hydroxylated α-cristobalite SiO2(101) (single silanols, 4.9 OH/nm²), gain peak (mostly the symmetric C-H stretch of CH3 bonded to N) in the infrared difference spectrum (after less before, reacting groups only, field normal to the surface, 20 cm-1 line width) of the step O-H* + HfCp(NMe2)3 → O-Hf(C5H5)(NMe2)2* + HNMe2, 1.6 nm² supercell
functional: r2SCAN+rVV10
remark: such values missed their lab check in r2SCAN+rVV10; the product may have lower forms
harmonic frequency: 2951 cm⁻¹